Relaxed structures from a DFT study of an O vacancy near the interface of monoclinic ZrO2(001) on amorphous SiO2

They can include metastable forms and reference structures, such as a clean host or a free molecule. Learned potentials proposed many of the starting structures, and made any amorphous part.

A periodic cell (O355Si78Zr100), relaxed in HSE06:
533
Lattice="11.6852 11.6515 0 -11.4247 11.6515 0 0 0 26.6745" pbc="T T T"
O -0.937 1.837 0.143
O 0.543 4.105 0.083
O -3.539 8.917 0.13
O 8.009 8.89 0.116
O -8.042 11.432 0.112
O 3.521 11.441 0.124
O -0.809 13.477 0.146
O 0.669 15.771 0.094
O 3.022 20.368 0.124
O 1.109 6.793 0.236
O 1.316 18.463 0.237
O 2.607 8.777 0.257
O 6.347 15.848 0.362
O -5.182 15.878 0.36
O -8.616 13.957 0.549
O 2.937 13.961 0.545
O 0.726 21.037 0.539
O -1.834 5.324 0.557
O -3.873 11.913 0.624
O 7.665 11.946 0.636
O -1.692 17.008 0.554
Zr -5.778 11.506 0.671
Zr 5.786 11.504 0.68
O -6.081 7.105 0.813
O 5.329 7.191 0.865
Zr 3.387 6.869 1.014
Zr -1.467 9.054 0.96
Zr 3.688 18.489 1.005
Zr -1.35 20.732 1.006
Zr 0.814 2.257 1.273
Zr -3.733 4.523 1.287
Zr 0.941 13.918 1.27
Zr -3.575 16.172 1.286
Zr -2.221 12.451 1.445
Zr 9.34 12.456 1.44
Zr -6.639 14.902 1.427
Zr 4.909 14.877 1.434
Zr 0.121 5.628 1.605
Zr -9.116 10.192 1.582
Zr 0.27 17.299 1.62
Zr 6.824 8.046 1.669
Zr -4.683 8.067 1.703
Zr 2.505 10.254 1.655
O 3.656 4.947 1.79
O -10.205 11.979 1.819
O 1.341 11.976 1.806
O 3.803 16.594 1.809
O -5.634 9.836 1.911
O 5.937 9.842 1.929
O -3.034 14.356 1.854
O 8.518 14.368 1.855
O -0.824 7.419 2.036
O -0.691 19.075 2.048
O -1.352 10.787 2.408
O 10.205 10.798 2.433
O -5.911 13.132 2.387
O 5.643 13.139 2.404
O -3.76 6.225 2.493
O -3.645 17.881 2.469
O 0.918 3.829 2.582
O -8.244 8.455 2.607
O 1.042 15.478 2.583
O 3.341 8.488 2.661
O 8.695 8.742 2.744
O -0.627 1.767 2.784
O 1.759 6.356 2.802
O -2.861 8.729 2.762
O -7.663 11.056 2.828
O 3.937 11.072 2.847
O -0.495 13.413 2.785
O 1.859 17.981 2.844
O -5.055 15.696 2.874
O 6.496 15.7 2.88
O 1.225 9.816 3.25
O -1.141 5.174 3.274
O -3.224 12.217 3.314
O 8.329 12.223 3.314
O -7.85 14.544 3.266
O 3.684 14.534 3.269
O -1.022 16.823 3.257
O 1.392 21.483 3.301
O -5.625 7.658 3.525
O 5.97 7.668 3.551
Zr 2.663 4.673 3.727
Zr -11.196 11.666 3.7
Zr 0.343 11.666 3.699
Zr -4.217 13.969 3.737
Zr 7.349 13.975 3.74
Zr 2.785 16.321 3.747
Zr -1.853 18.702 3.745
Zr -1.969 7.044 3.752
Zr -6.672 9.443 3.786
Zr 4.917 9.432 3.813
Zr -2.813 10.391 4.116
Zr 8.75 10.4 4.12
Zr -7.416 12.729 4.05
Zr 4.148 12.746 4.077
Zr -0.6 3.4 4.197
Zr -5.179 5.755 4.207
Zr 1.807 8.024 4.165
Zr -0.478 15.054 4.194
Zr -5.051 17.403 4.202
Zr 1.92 19.67 4.162
O -9.464 12.456 4.448
O 4.373 5.439 4.517
O -4.831 10.111 4.5
O 6.74 10.124 4.518
O 2.09 12.43 4.451
O 4.503 17.081 4.525
O -2.612 3.063 4.557
O -0.216 7.621 4.602
O -2.487 14.711 4.551
O -0.1 19.27 4.605
O 1.314 3.686 5.14
O -0.935 10.663 5.065
O 10.626 10.661 5.076
O -5.526 12.992 5.064
O 6.033 13.004 5.078
O 1.436 15.33 5.142
O -3.151 17.644 5.144
O -3.279 5.998 5.153
O -7.891 8.335 5.195
O 3.679 8.332 5.22
O -0.292 1.485 5.386
O 2.103 6.136 5.437
O -2.495 8.454 5.421
O -7.116 10.811 5.391
O 4.451 10.812 5.406
O -0.166 13.133 5.383
O -4.748 15.458 5.434
O 6.812 15.466 5.44
O -2.376 20.105 5.416
O 2.234 17.777 5.452
O 1.381 9.087 5.929
O -7.801 13.728 5.937
O 3.75 13.738 5.942
O -0.971 4.438 5.998
O -3.204 11.41 5.953
O 8.358 11.421 5.959
O -0.846 16.088 5.993
O 1.504 20.709 5.951
O -5.548 6.666 6.089
O 6.008 6.654 6.096
Zr 1.615 1.754 6.333
Zr -5.209 11.049 6.34
Zr 1.738 13.4 6.335
Zr -2.999 4.092 6.399
Zr 3.968 6.413 6.425
Zr -0.597 8.687 6.388
Zr 6.357 11.054 6.354
Zr -2.874 15.741 6.394
Zr 4.098 18.062 6.425
Zr -0.476 20.337 6.392
Zr -1.448 12.076 6.74
Zr 10.116 12.08 6.744
Zr -6.068 14.428 6.748
Zr 0.786 5.111 6.82
Zr -3.787 7.411 6.828
Zr -8.419 9.739 6.781
Zr 3.145 9.742 6.791
Zr 5.494 14.435 6.758
Zr 0.911 16.759 6.825
Zr -3.661 19.061 6.826
O -9.385 11.544 7.081
O 2.18 11.549 7.092
O 4.414 4.576 7.186
O -4.761 9.203 7.15
O 6.793 9.202 7.154
O -2.366 13.915 7.184
O 9.193 13.919 7.191
O 4.55 16.233 7.194
O -0.126 6.92 7.28
O -0.004 18.565 7.282
O -0.598 10.376 7.669
O -5.181 12.721 7.691
O 6.377 12.726 7.7
O -0.468 22.027 7.676
O 1.657 3.397 7.753
O -2.922 5.716 7.81
O -7.528 8.035 7.805
O 4.029 8.035 7.817
O 1.784 15.045 7.754
O -2.794 17.366 7.806
O 0.122 1.296 8.001
O -6.712 10.6 7.977
O 4.847 10.6 7.987
O 0.249 12.945 7.998
O -4.33 15.303 8.04
O 7.225 15.304 8.044
O 2.484 5.962 8.076
O -2.104 8.254 8.087
O 2.613 17.611 8.083
O -1.976 19.906 8.086
O 2.011 9.377 8.536
O 2.149 21.033 8.542
O -2.544 11.738 8.551
O 9.013 11.739 8.556
O -7.119 14.108 8.577
O 4.434 14.108 8.579
O -0.317 4.75 8.661
O -4.841 7.094 8.727
O 6.717 7.095 8.73
O -0.191 16.398 8.662
Zr -10.45 11.211 8.928
Zr 1.104 11.211 8.928
Zr 3.352 4.247 9.021
Zr -5.833 8.883 8.991
Zr 5.725 8.882 8.998
Zr -3.444 13.546 8.951
Zr 8.114 13.547 8.956
Zr 3.481 15.899 9.025
Zr -1.234 6.571 9.127
Zr -1.106 18.222 9.126
Zr -6.687 12.262 9.319
Zr 4.868 12.264 9.326
Zr 0.159 2.929 9.418
Zr -2.104 9.927 9.387
Zr 9.453 9.929 9.39
Zr 0.288 14.578 9.418
Zr -4.396 5.258 9.478
Zr 2.514 7.626 9.492
Zr -4.265 16.907 9.474
Zr 2.642 19.278 9.489
O -8.693 11.906 9.707
O 2.862 11.899 9.714
O -4.093 9.602 9.781
O 7.464 9.605 9.784
O -1.835 2.445 9.936
O -1.707 14.095 9.933
O -6.278 16.584 9.913
O 5.277 16.581 9.919
O 0.54 7.164 9.968
O 0.669 18.815 9.966
O -0.227 10.228 10.232
O -0.094 21.88 10.234
O 2.025 3.212 10.349
O -4.796 12.51 10.291
O 6.759 12.51 10.297
O 2.153 14.862 10.35
O -2.538 5.42 10.443
O -7.113 7.809 10.43
O 4.444 7.809 10.435
O -2.408 17.069 10.44
O 0.48 0.994 10.609
O -6.358 10.305 10.564
O 5.2 10.304 10.57
O 0.609 12.644 10.608
O -4.02 14.967 10.577
O 7.536 14.968 10.581
O 2.866 5.639 10.675
O 2.997 17.288 10.679
O -1.77 7.96 10.797
O -1.64 19.611 10.796
O 2.124 8.921 11.144
O -7.074 13.286 11.106
O 4.48 13.289 11.109
O 2.252 20.568 11.145
O -2.519 11.045 11.181
O 9.038 11.046 11.184
O -0.22 3.913 11.298
O -0.092 15.561 11.298
Zr -2.269 3.658 11.643
O -4.803 6.188 11.586
Zr -9.085 12.865 11.581
Zr 2.468 12.862 11.584
Zr -2.14 15.308 11.641
O -4.672 17.839 11.585
Zr 4.751 5.97 11.677
Zr -4.432 10.541 11.661
Zr 7.125 10.542 11.665
Zr 4.88 17.619 11.68
Zr 0.113 8.316 11.765
Zr -5.251 13.872 11.829
Zr 6.304 13.874 11.834
Zr 0.243 19.966 11.764
Zr -7.683 9.542 11.934
Zr 3.873 9.544 11.938
Zr -0.724 11.629 11.885
Zr 10.834 11.63 11.887
Zr 1.568 4.63 12.075
Zr 1.697 16.279 12.075
O -3.957 8.837 12.434
O 7.601 8.838 12.438
O -8.51 11.229 12.372
O 3.048 11.232 12.382
Zr -3.079 7.101 12.464
O -6.388 15.526 12.544
Zr -2.949 18.751 12.466
O 1.475 6.935 12.611
O 5.166 15.525 12.551
O 1.603 18.583 12.611
O -0.475 9.914 12.736
O -0.341 21.565 12.735
O 2.57 2.914 12.903
O -4.18 12.34 12.928
O 7.377 12.343 12.932
O -1.735 13.297 12.882
O 9.822 13.301 12.884
O 2.697 14.564 12.901
O -7.543 7.781 13.045
O 4.015 7.783 13.046
O -2.125 4.979 13.145
O -6.061 10.61 13.134
O 5.498 10.61 13.137
O -3.752 14.741 13.087
O 7.803 14.744 13.089
O -1.995 16.628 13.145
O -10.741 12.27 13.224
O 0.81 12.267 13.223
O 3.308 5.452 13.313
O -0.986 7.115 13.251
O 3.437 17.102 13.316
O -0.857 18.765 13.251
Si 2.732 6.942 13.624
O -6.629 13.257 13.648
O 4.923 13.253 13.649
Si -7.394 14.767 13.591
Si 4.156 14.762 13.593
Si 2.859 18.592 13.624
O 0.473 4.829 13.682
Si -3.137 13.368 13.7
Si 8.42 13.372 13.703
O 0.602 16.478 13.681
Si -0.884 5.62 13.988
Si -0.754 17.27 13.988
O 1.589 9.876 14.311
Si -6.375 11.711 14.277
Si 5.18 11.709 14.28
O 1.72 21.528 14.311
O -3.396 7.009 14.449
Si -10.738 11.337 14.531
Si 0.819 11.337 14.533
O -3.267 18.655 14.45
O 2.309 7.46 15.102
O -0.68 11.06 15.134
O 10.869 11.06 15.12
O -7.631 11.17 15.094
O 3.931 11.156 15.1
O -7.473 15.215 15.097
O 4.061 15.2 15.1
O 2.434 19.111 15.101
O -3.225 13.342 15.324
O 8.329 13.349 15.328
O -5.285 11.901 15.441
O 6.27 11.908 15.441
O -1.056 5.39 15.585
Si 1.638 8.856 15.586
O -0.919 17.045 15.587
Si 1.768 20.509 15.586
O -2.473 9.149 15.683
O 9.082 9.142 15.68
O -9.931 11.998 15.791
O 1.634 12.004 15.784
Si -3.221 7.708 15.879
Si -3.092 19.354 15.88
O 0.106 8.715 16.061
Si -1.086 9.828 16.118
O 0.237 20.376 16.069
Si -0.96 21.485 16.11
Si -8.633 11.19 16.341
Si 2.924 11.19 16.343
Si -4.527 13.033 16.292
Si 7.023 13.043 16.292
O -4.671 7.912 16.54
O 6.885 7.908 16.542
O -5.425 14.38 16.522
O 6.125 14.391 16.516
Si -6.815 15.235 16.558
Si 4.729 15.237 16.556
O -9.031 9.647 16.699
O 2.517 9.649 16.702
O 4.768 5.149 16.904
O 4.876 16.808 16.883
Si -1.187 5.85 17.127
O -2.411 6.899 17.053
Si -1.056 17.5 17.13
O -2.282 18.545 17.055
O -7.922 14.587 17.528
O 3.634 14.591 17.541
O 0.191 6.55 17.597
O -1.195 10.39 17.611
O 10.347 10.416 17.594
O -8.007 11.941 17.611
O 3.551 11.944 17.61
O 0.317 18.208 17.608
O -6.906 7.73 17.719
O 4.648 7.73 17.714
O -4.197 12.397 17.739
O 7.346 12.41 17.743
Si -5.407 8.359 17.888
Si 6.145 8.364 17.885
Si 4.23 6.188 18.031
O -5.191 9.95 17.997
O 6.363 9.956 17.981
Si 4.357 17.839 18.025
O -1.426 4.69 18.277
O 2.649 6.072 18.256
O -1.291 16.334 18.273
O 2.778 17.736 18.269
Si -8.346 13.314 18.408
Si 3.209 13.312 18.413
O 1.509 1.668 18.753
Si 1.197 6.428 18.848
Si -4.467 11.166 18.786
Si 7.077 11.17 18.78
O 1.64 13.314 18.759
Si 1.323 18.079 18.858
Si -1.408 10.695 19.169
Si 10.136 10.711 19.153
O -4.859 7.736 19.293
O 6.689 7.752 19.297
O 5.146 17.353 19.345
O 5.004 5.724 19.367
O -3.015 10.796 19.425
O 8.532 10.807 19.419
O -0.628 12.06 19.523
O 10.921 12.071 19.519
O 1.265 7.812 19.655
O -7.423 13.37 19.713
O 4.13 13.366 19.721
O 1.381 19.455 19.683
Si -0.751 4.409 19.758
O 0.624 5.268 19.819
Si -0.619 16.05 19.755
O 0.756 16.908 19.819
Si 0.39 1.474 19.912
O 6.012 11.506 19.947
Si 0.523 13.116 19.92
O -5.531 11.518 19.951
O -0.608 21.18 20.033
O -0.381 2.875 20.058
Si -5.377 6.469 20.149
O -0.728 9.52 20.06
O -0.252 14.516 20.061
Si 6.178 6.486 20.158
O -4.14 5.482 20.401
O -4.007 17.148 20.394
O -9.731 10.197 20.514
O 1.834 10.196 20.514
Si 0.726 9.003 20.578
Si 0.835 20.666 20.572
Si 4.967 12.445 20.739
Si -6.586 12.452 20.734
O -1.725 4.844 20.979
O -1.597 16.487 20.972
O -10.238 12.633 21.257
O 1.319 12.625 21.266
Si -3.187 5.014 21.616
O -6.059 6.865 21.574
O 5.518 6.879 21.594
Si -9.338 11.317 21.633
Si 2.218 11.307 21.645
O -7.735 11.637 21.579
O 3.822 11.635 21.591
O -5.626 13.417 21.589
O 5.939 13.407 21.584
Si -3.057 16.672 21.607
O 0.614 8.529 22.126
O -6.175 15.916 22.086
O 5.395 15.903 22.095
O 0.685 20.223 22.128
O 7.903 15.248 22.199
O -3.664 15.261 22.195
Si -5.174 14.695 22.442
Si 6.394 14.679 22.444
Si 5.085 5.763 22.685
Si 5.203 17.407 22.673
O -3.063 17.848 22.749
O -3.21 6.186 22.76
O -9.802 10.686 23.077
O 1.757 10.668 23.082
O 3.599 5.896 23.242
O 3.71 17.518 23.221
Si 0.778 9.395 23.489
Si 0.906 21.074 23.486
O -0.691 9.913 23.912
O -5.511 5.926 23.952
O -5.359 14.183 23.975
O 6.214 14.152 23.974
O -5.347 17.55 23.954
O -0.52 21.569 24.038
Si -4.085 6.641 24.065
Si -3.939 18.304 24.052
O -4.3 8.217 24.33
O 7.226 8.225 24.306
O -1.177 12.344 24.433
O 10.368 12.35 24.44
O -0.17 2.976 24.505
O 1.727 4.729 24.455
O -0.077 14.644 24.525
O 1.862 16.347 24.465
O -3.151 10.491 24.589
O 8.398 10.473 24.564
Si 3.233 5.233 24.681
O 1.286 8.525 24.743
O -7.863 13.129 24.688
O 3.698 13.109 24.682
Si 3.372 16.849 24.664
O 1.487 20.147 24.677
O -0.771 5.478 24.837
Si -1.608 10.83 24.846
O -0.608 17.176 24.849
Si 9.918 10.852 24.888
Si -6.595 14.137 24.994
Si 4.972 14.109 24.986
O 4.309 15.571 25.028
Si 0.352 4.369 25.148
O -7.262 15.599 25.063
Si 0.476 16.029 25.158
Si -0.334 1.607 25.301
Si 7.383 9.472 25.349
Si -0.21 13.258 25.301
O -3.345 6.012 25.369
Si -4.165 9.48 25.358
O -3.174 17.736 25.365
Si -1.805 6.198 25.841
O 3.439 6.275 25.842
O -5.497 10.282 25.772
O 6.059 10.277 25.78
O -10.262 12.708 25.758
O 1.295 12.723 25.751
O 3.594 17.885 25.829
Si -1.638 17.908 25.854
O -1.404 7.722 26.057
Si -8.63 12.758 26.071
Si 2.928 12.758 26.068
O -1.191 19.418 26.096
Si 1.522 19.948 26.279
Si 1.053 8.39 26.385
O -6.147 13.535 26.449
O -1.373 10.767 26.457
O 10.054 10.836 26.506
O 5.401 13.517 26.45
